Calculations on CaInN (P4/nmm, No. 129) with GAM yield a volume per atom of 19.3 Å³/atom.

With PBE0+SOC, we obtain for neutral antisite platinum on the strontium sublattice in Sr<sub>2</sub>HfPtO<sub>6</sub> (C2/m, No. 12) (30 atoms/cell) a calculated largest energy gap near the Fermi level of 2.886 eV and a calculated occupied-unoccupied gap of 2.886 eV.

Calculations on a neutral hydrogen interstitial defect in manganese(II) tungstate (Cmcm, No. 63) (supercell size: 36 atoms, reference: pure elements) with r2SCAN+rVV10 (remark: not the ground state; doubtful: it includes the strain energy of another functional's geometry) yield a defect formation enthalpy ΔH<sub>f</sub> of 1.31 eV.

With PBEsol, we obtain for Te substituting for S (site 2 of 3) in Sr2SiS4 (P21/m) (1 in 16) a substitution energy of 1.27 eV.

Calculations on Mn substituting for Fe in calcite-type FeBO3 (R-3c) (1 in 8) with AM05 yield a total magnetic moment per cell of 1 μ_B and a highest spin moment of any atom of 3.796 μ_B.

With r2SCAN+D3(BJ), we obtain for a sheet of MgAl2Se4 (R-3m) (1 layer) an orientationally averaged effective hole mass (harmonic average) of 0.582 m0.

Calculations on Ta<sub>4</sub>NiPt<sub>3</sub>Si<sub>4</sub> (P-43m, No. 215) with mBEEF (remark: doubtful: the cell and its end members may not have kept one structure) yield a mixing enthalpy with respect to F-43m TaPtSi and F-43m TaNiSi of -28.57 meV/atom.

Calculations on Ti<sub>2</sub>CuAl<sub>3</sub> (P6<sub>3</sub>/mmc, No. 194) with r2SCAN (remark: doubtful) yield a bulk modulus B<sub>0</sub> of 127 GPa.